Task: estimate the r2SCAN-D4//PBE0-D3(BJ) result for the gas-phase reaction [GeF2]2 → 2 GeF2 (remark: not checked against measurements).
Answer: enthalpy change of dissociation at 298 K 97.7 kJ/mol

Task: estimate the DFT-r2SCAN result for polar orthorhombic (Pca21) HfO2 with Ti on 6.25% of the cation sites (ε = +2% (biaxial), (111) film, Hf30Ti2O64 SQS supercell, uniform P reversal along the tetragonal-mediated path) (remark: not checked against measurements; the tetragonal structure is distorted).
Answer: energy barrier for polarization reversal 59.4 meV per formula unit, energy difference between the reversed and initial states at fixed dopant positions 7.6 meV per formula unit and spontaneous polarization Ps (half the switched charge along c) 43.5 μC/cm2

Q: What does LAK + Boltzmann transport with a constant mean free path give for LuAg4 (I4/m) (r2SCAN structure) (remark: the same calculation in r2SCAN missed its lab check)?
A: The apparent carrier concentration from the magnitude of the mean Hall coefficient at 295 K is 2.72 ×10²² cm⁻³ and the carrier Hall mobility normalised to a mean free path of 1 nm at 295 K is 1.46 cm²/(V s).

Task: estimate the optB88-vdW//rev-vdW-DF2 result for the loss of one Cl atom from adsorbed AlHCl to the Al/Ni-terminated NiAl(110) surface, leaving AlH* and Cl* (remark: this method puts whole depositions too far uphill).
Answer: ΔE of reaction with adsorbates at infinite separation 0.59 eV

Q: What does rev-vdW-DF2 give for AlClI adsorbed on the Al-terminated θ-CuAl2(001) surface?
A: The shortest adsorbate-surface Al-Al bond length is 2.58 Å, the minimum bond length from adsorbed-species iodine to surface aluminum is 2.82 Å, the Al–Cl bond distance in the adsorbate is 2.14 Å and the Al–I bond distance in the adsorbate is 2.70 Å.

Task: estimate the DFT-PBEsol result for Y on Ru's site in B2 RuAl (Pm-3m) (remark: not checked against measurements).
Answer: relaxation volume 13.6 Å³, biaxial strain coefficient of the formation energy, (001) plane, tensile strain positive -196 meV/% and ∂E_form/∂ε for [100] uniaxial loading with free lateral relaxation, tensile strain positive -66 meV/%

Q: What does harmonic transition-state theory on rev-vdW-DF2 give for CH2CCH* dissociation to CH2* + CHC* on NiSi2(111)-Si (remark: this method missed its lab check on barriers)?
A: The log10(kf/s⁻¹) at 200 °C is -8.2, the log10(kf/s⁻¹) at 300 °C is -4.3, the log10(kf/s⁻¹) at 400 °C is -1.5 and the lg(k_rev/s⁻¹) at 300 °C, site-normalised, unit coverages is 4.2.

Task: estimate the DFT-HSE06 result for Pt_Se in free-standing monolayer 2H-WSe2 (remark: a hybrid suits the metal reservoir poorly; a lower bound, as the guest's own compounds aren't counted; not checked against measurements).
Answer: neutral dopant formation energy in W-rich conditions with fcc Pt as the dopant reference 1.66 eV and neutral dopant formation energy in Se-rich conditions with fcc Pt as the dopant reference 2.63 eV

Task: estimate the rev-vdW-DF2 result for the reaction AlH(CH2CHCH2)* → AlH* + CH2CHCH2* on Al/Co-terminated CoAl(110) (remark: the barrier may be too low, as DFT didn't follow the whole path).
Answer: aluminum-carbon distance in the activated complex (bond being broken) 3.05 Å, abs(ν_imag) at the TS, rigid slab 102 cm⁻¹, net Bader charge of the adsorbate at the transition state 0.00 e and ZPE correction to the forward barrier -0.02 eV

Q: What does a collision-limit estimate on CCSD(T)//PBE0-D3(BJ) give for the gas-phase reaction TeH(vinyl) → TeH + vinyl (remark: not checked against measurements; spin-orbit coupling is treated only roughly)?
A: The log10 of an upper bound on the high-pressure rate constant in s⁻¹ at 200 °C is -10.9, the log10 of an upper bound on the high-pressure rate constant in s⁻¹ at 300 °C is -6.0 and the log10 of an upper bound on the high-pressure rate constant in s⁻¹ at 400 °C is -2.6.

Task: estimate the ωB97X-D3(BJ) result for gaseous ScI⁻ (doublet, anion of: scandium monoiodide).
Answer: Sc-I internuclear distance 2.800 Å

Task: estimate the a collision-limit estimate on ωB97M-V//PBE0-D3(BJ) result for the gas-phase reaction ZnMe(vinyl) → ZnMe + vinyl (remark: not checked against measurements).
Answer: log10 of an upper bound on the high-pressure rate constant in s⁻¹ at 200 °C -19.4, log10 of an upper bound on the high-pressure rate constant in s⁻¹ at 300 °C -12.8 and log10 of an upper bound on the high-pressure rate constant in s⁻¹ at 400 °C -8.2

Task: estimate the DFT-r2SCAN result for a Ga atom (bonded to 5 O at 1.86 to 2.33 Å) in a-In–Ga–Zn–O with cation ratio In:Ga:Zn = 2:1:1 (defect-free, melt-quenched sample 6) (remark: such values missed their lab check; a learned potential made the glass).
Answer: ⁷¹Ga C_Q 23.8 MHz and electric-field-gradient (EFG) asymmetry η 0.32

Task: estimate the r2SCAN+rVV10//rev-vdW-DF2 result for SiHCl(ads) → SiCl(ads) + H(ads) on the Mo(110) surface (remark: not checked against measurements).
Answer: ΔE of reaction with adsorbates at infinite separation -0.51 eV

Task: estimate the transition-state theory on r2SCAN+rVV10 result for the reaction Ru(tmm)(CO)3 → Ru(tmm)(CO)2* + CO (Ru(tmm)(CO)3 = tricarbonyl(trimethylenemethane)ruthenium) at a full inhibitor layer of HCOOH (bound by HCOOH + OH* → CHO2* + H2O; 4.1 per nm²) on amorphous SiO2 with 4.1 OH per nm² (1.45 nm² cell, gas at 10 Pa) (remark: not checked against measurements; an unconfirmed saddle; one patch of a glass that a learned potential made; the separated products may be too high; the slab has a lower form; with estimated vibrations).
Answer: common logarithm of the net per-site reaction rate in s⁻¹ at 150 °C, competition from other reactions ignored -17.3, common logarithm of the net per-site reaction rate in s⁻¹ at 250 °C, competition from other reactions ignored -14.3 and common logarithm of the net per-site reaction rate in s⁻¹ at 350 °C, competition from other reactions ignored -12.3

Q: What does r2SCAN with HSE06 band edges give for titanium on the hafnium site (TiHf) in ordered Hf0.5Zr0.5O2 (Cmmm, No. 65) (remark: this method missed its lab check on levels)?
A: The zero-phonon transition energy for hole capture by the q = -1 defect is 3.82 eV, the reorganization energy for hole capture by the q = -1 defect is 0.95 eV, the average vibrational quantum for hole capture by a center of charge -1 is 75 meV, the Huang–Rhys factor (lower bound) for hole capture in the -1 charge state is 12.6, the classical hole capture barrier (q = -1) is 2.18 eV and the photoluminescence linewidth at room temperature for recombination of a valence-band hole with the defect in charge state -1 is 0.66 eV.

Q: What does PBE0-D3(BJ)//ωB97X-D3(BJ) give for gaseous GeF2Cl2 (name: dichlorodifluorogermane) (remark: not checked against measurements)?
A: The adiabatic ionization energy (AIE) is 11.89 eV, the vertical first electron affinity is 0.44 eV, the adiabatic electron affinity Eea is 1.92 eV and the vertical electron detachment energy of the anion is 3.69 eV.

Q: What does ωB97M-V//r2SCAN+rVV10 give for atomic O adsorbed on bare monoclinic ZrO2(-111) (coverage 0.75 per nm²) (remark: not checked against measurements)?
A: The adsorption energy, negative when adsorption is favourable is -2.64 eV and the energy of adsorption from half an isolated O2 molecule is 0.03 eV.

Task: estimate the optB88-vdW//r2SCAN+rVV10 result for the reaction [CH3S]* + Ru(tmm)(CO)3 → [CH3S]Ru(tmm)(CO)2* + CO (Ru(tmm)(CO)3 = tricarbonyl(trimethylenemethane)ruthenium) at a full inhibitor layer of methanethiol (bound by MeSH → CH3S* + ½ H2; 6.3 per nm²), less one molecule per cell, on bare Ru(0001) (1.57 nm² cell) (remark: not checked against measurements; a spectator ligand has slipped on or left its metal; the separated products may be too high).
Answer: overall energy change of reaction from isolated reactants to isolated products 0.67 eV

Q: What does ωB97X-D3(BJ) give for the reactant-side complex in the gas-phase protolytic ligand exchange NbF5 + CH3CH(CH3)OH → Nb(CH3CH(CH3)O)F4 + HF (singlet state)?
A: The S − S(separated reactants) at 298 K and 1 bar is -161.7 J/(mol K) and the sum of Hirshfeld charges on the atoms of the first reactant is -0.25 e.

Task: estimate the B2GP-PLYP-D3(BJ)//ωB97X-D3(BJ) result for the gas-phase dissociation Sb(OMe)3 → Sb(OMe)2 + OCH3 (remark: not checked against measurements).
Answer: bond strength (BDE, 0 K) 3.25 eV

Task: estimate the r2SCAN+rVV10 result for rutile TiO2 with 1 Al for Ti and 1 F for O in 16 formula units (lowest arrangement found, stress-free, space group Cm) (remark: not checked against measurements).
Answer: average bond length at the Ti sites 1.948 Å, smallest nearest-neighbor distance around Ti 1.791 Å, effective CN of Ti atoms 5.9, Δr_max(Ti) from the ideal site 0.19 Å, average bond length at the Al sites 1.900 Å and smallest nearest-neighbor distance around Al 1.876 Å

Q: What does DFT-r2SCAN give for a Zn atom (bonded to 4 O; 3.00 Å from the defect) at an O vacancy holding one H (charge -1; as H on metal; the missing O was bonded to 3 In and 1 Zn; nearest metals In at 1.7 Å, Zn at 2.0 Å, Zn at 2.2 Å, Zn at 2.7 Å and Zn at 3.0 Å) in amorphous InZnO_x (In/Zn = 1/3) (remark: not checked against measurements; a learned potential made the glass; it may ionize in a larger cell; metals trap two of the electrons, and in HSE06 such forms are almost never as stable as charge +1; without the cell's charged background, about 0.2 eV higher per unit of positive charge; with the core hole its sign may differ)?
A: The initial-state chemical shift of the Zn 1s binding energy from its mean in the defect-free film is 0.25 eV and the Zn 1s BE shift (initial state only, same atom, defective minus pristine) is 0.18 eV.

Task: estimate the DFT-r2SCAN result for an O atom (bonded to 1 In, 1 Ga and 1 Zn; to 1 In and 2 Ga without the defect; 1.46 Å from the defect) at interstitial H (charge +1; as a hydroxyl; nearest metals Ga at 2.2 Å, Zn at 2.3 Å, Zn at 2.4 Å, In at 3.1 Å and Ga at 3.1 Å) in amorphous InGaZnO4 of low density (4.75 g/cm³) (remark: such values missed their lab check; a learned potential made the glass; includes a lasting rearrangement of the glass; the sign means little, as η is near 1).
Answer: ¹⁷O QCC (C_Q) 2.61 MHz and electric-field-gradient (EFG) asymmetry η 0.93